| Compound | Symmetry | System | Functional | Remark | Result |
|---|---|---|---|---|---|
| WMo$_{3}$C$_{4}$ | Pmn2$_{1}$ | - | r2SCAN | - | heat of formation -0.22 eV atom⁻¹ |
| Ta$_{2}$Se$_{3}$Te | P-6m2 | chlorine on the selenium site (site 3 of 3), 1 in 18 | r2SCAN+D3(BJ) | - | unit cell dimension a 3.489 Å; lattice parameter c 26.50 Å; mean dopant–neighbour distance over the 3 closest atoms 2.580 Å; relative change in volume per atom -0.554 % |
| dicalcium stannate (Ca$_{2}$SnO$_{4}$) | Pbam | (100) surface, 14.3 Å film | r2SCAN | - | IP 5.79 eV |
| NbMo$_{2}$WIr$_{8}$Al$_{4}$ | I4/mmm | - | r2SCAN-L | - | density of states within about 0.4 eV of the Fermi energy 0.355 states/eV per atom |
| Pd$_{3}$Au$_{3}$Ga$_{2}$ | P-62m | - | EV93 | - | density of states within about 0.4 eV of the Fermi energy 0.386 states/eV per atom |
| open-framework elemental silicon (Si24) | - | silver substitutional (site 1 of 3), 2.78% Ag | HSE06 | doubtful: a hybrid seldom loses a moment, so this one has probably kept a false state from its start | computed energy of the lowest unoccupied state relative to the highest occupied state 0.000 eV; net magnetic moment of the simulation cell (spin only) 0.000 μB; maximum local spin moment 0.001 μB |
| VCu2 | P6/mmm | (10-10) surface, 14.3 Å film | r2SCAN | - | density of states within about 0.2 eV of the Fermi energy 0.765 states/eV per atom |
| IrRh$_{2}$Al$_{3}$ | P4/mmm | neutral iridium-site vacancy, 24-atom cell, from the pure elements | r2SCAN | - | energy of formation 2.05 eV |
| WCl4 | C2/m | Te substituting for Cl (site 1 of 3), 1 in 24 | r2SCAN+rVV10 | - | energy of substitution 1.31 eV |
| (110)-oriented Au$_{3}$InSb$_{2}$ surface | I4/mmm | 8.4 Å film | LDA | - | work function 4.64 eV |
| (010)-oriented Y$_{2}$PtGa$_{2}$ surface | C2/m | 8.5 Å film | vdW-DF3-opt2 | doubtful: the cells may differ in a second way, such as a distortion that only some of them made, so their differences needn't come from the stated change | density of states within about 0.2 eV of the Fermi energy 0.666 states/eV per atom |
| (110)-oriented MnPd$_{3}$Ga$_{2}$ surface | P4/mmm | 4.4 Å film | HSE06 | doubtful: it includes the strain energy of another functional's geometry | surface energy 1.02 J/m2 |